Simulation summary

Q: What does DFT-PBEsol give for Ru_Ir (site 2 of 3) in Y₂FeIr₄P₃ [C222, #21] (1 out of 12)?
A: The energy of substitution is -0.30 eV.

Task: estimate the DFT-r2SCAN result for Tl_Ga in BaSr₂Ga₂Al₃ [P6₃/mmc, #194] (1 out of 8).
Answer: energy of substitution 0.28 eV

Task: estimate the SevenNet-l3i5 (machine-learned potential) result for K substituting for Sr (14-fold site) in Sr5Bi3 [P63/mcm] (1 in 20).
Answer: energy of substitution 0.56 eV

Task: estimate the MS-PBEl result for Ge_C (next to 1 Ti and 3 W) in WTiSiC₃ [P3m1, #156] (1 out of 12) (remark: doubtful: it includes the strain energy of another functional's geometry).
Answer: energy of substitution 1.18 eV

Q: What does DFT (LDA) give for Br_S (site 3 of 3) in In₂Sb₂S₃Te₃ [R3m, #160] (1 out of 12) (remark: doubtful: it includes the strain energy of another functional's geometry)?
A: The energy of substitution is -0.26 eV.

Q: What does DFT-r2SCAN give for S_Te (next to 1 Ag and 3 Ga) in AgGaTe₂ [R3m, #160] (1 out of 14)?
A: The energy of substitution is 0.07 eV.

Q: What does DFT-HSE06 give for Br_O in cubic perovskite BaMoO₃ (1 out of 24) (remark: doubtful: the cell isn't fully relaxed)?
A: The energy of substitution is 6.24 eV.

Task: estimate the DFT-HSE06 result for N substituting for C (site 2 of 2) in W4C3 [I4/mmm] (1 in 15).
Answer: energy of substitution -0.10 eV

Task: estimate the DFT-HSE06 result for Hg_Cu in Sr₃Cu₂Zn₂As₄ [P-3m1, #164] (1 out of 6).
Answer: energy of substitution 1.34 eV

Q: What does PET-OMat-S (machine-learned potential) give for Zr_Lu in Lu₄NiGa₁₂ [Im-3m, #229] (1 out of 8)?
A: The energy of substitution is 0.22 eV.

Task: estimate the DFT-r2SCAN result for Au_Cu (4-fold site) in Ca₂MgCu₃As₄ [P-4m2, #115] (1 out of 12).
Answer: energy of substitution -0.17 eV

Q: What does DFT-HSE06 give for F_O in La₄MnOS₆ [P6₃mc, #186] (1 out of 4) (remark: not the ground state)?
A: The energy of substitution is 1.14 eV.

Q: What does DFT-r2SCAN give for vanadium on the hafnium site in Hf₂S [P6₃/mmc, #194] (1 out of 16)?
A: The energy of substitution is 1.11 eV.

Task: estimate the DFT-r2SCAN result for W_Nb (site 2 of 2) in Ti₅Nb₃CN₇ [Cm, #8] (1 out of 6).
Answer: energy of substitution 1.98 eV

Task: estimate the DFT-PBEsol result for Te_S in NaHS [R3m, #160] (1 out of 12).
Answer: energy of substitution 1.25 eV

Task: estimate the SOGGA11 result for Fe_Si in Mn5Si3-type Ti₅Si₃ (1 out of 12).
Answer: energy of substitution 1.80 eV

Q: What does DFT (LDA) give for Si_Al (13-fold site) in Mn₃Al₁₀ [P6₃/mmc, #194] (1 out of 20) (remark: doubtful: it includes the strain energy of another functional's geometry)?
A: The energy of substitution is 0.36 eV.

Task: estimate the LAK result for Br_O (site 3 of 3) in beta-Li₃PO₄ [Pmn2₁, #31] (1 out of 16) (remark: doubtful: it includes the strain energy of another functional's geometry).
Answer: energy of substitution 6.65 eV

Task: estimate the r2SCAN+rVV10 result for Pt_Cu (site 2 of 2) in SrCu [P6₃/mmc, #194] (1 out of 16) (remark: doubtful).
Answer: energy of substitution -1.71 eV

Q: What does DFT-PBEsol give for Ga_Bi (site 1 of 2) in rhombohedral BaBiO₃ [R-3, #148] (1 out of 6)?
A: The energy of substitution is -1.16 eV.

Q: What does DFT-r2SCAN give for Ga_Zn in BeZnS₂ [I-42d, #122] (1 out of 8)?
A: The energy of substitution is 2.02 eV.

Task: estimate the PET-OMat-S (machine-learned potential) result for Cu substituting for Cd in CdInAsS [R3m] (1 in 7).
Answer: energy of substitution 1.08 eV

Task: estimate the DFT-r2SCAN result for Hf_Sc (15-fold site) in Sc₂Ni₁₂P₇ [P-6, #174] (1 out of 4).
Answer: energy of substitution 0.64 eV

Task: estimate the vdW-DF2 result for Sn_V in α-Zn₃V₂O₈ (1 out of 4) (remark: doubtful: it includes the strain energy of another functional's geometry).
Answer: energy of substitution 5.95 eV

Q: What does vdW-DF-C09 give for Au substituting for Ag in LiAgGa2S4 [I-4] (1 in 4) (remark: doubtful: it includes the strain energy of another functional's geometry)?
A: The energy of substitution is 0.69 eV.

Task: estimate the AM05 result for Si_Pd in PdIn [Pm-3m, #221] (1 out of 16) (remark: doubtful: it includes the strain energy of another functional's geometry).
Answer: energy of substitution 2.30 eV

Q: What does r2SCAN+D3(BJ) give for Sn substituting for As in BaZrAs2O8 [P-3] (1 in 6)?
A: The energy of substitution is 2.29 eV.

Q: What does DFT (LDA) give for Ba_La (6-fold site) in La₄Ti₃O₁₂ [R-3, #148] (1 out of 12) (remark: doubtful: it includes the strain energy of another functional's geometry)?
A: The energy of substitution is 4.00 eV.

Task: estimate the DFT-HSE06 result for Ga_Si in Mg₂SiO₄ [P-3m1, #164] (1 out of 6).
Answer: energy of substitution 6.37 eV

Task: estimate the DFT-r2SCAN result for I_Se (next to 3 Cd and 3 Pb) in Pb₄CdSe₂Te₃ [Cm, #8] (1 out of 6).
Answer: energy of substitution 0.53 eV

Task: estimate the MS1 result for Ge_C (site 2 of 6) in Ta₃TiV₂C₆ [P3m1, #156] (1 out of 24) (remark: doubtful: it includes the strain energy of another functional's geometry).
Answer: energy of substitution 3.89 eV

Q: What does DFT-HSE06 give for Ge_Si in Zn₂SnSiN₄ [Pmn2₁, #31] (1 out of 4) (remark: doubtful: it includes the strain energy of another functional's geometry)?
A: The energy of substitution is 2.45 eV.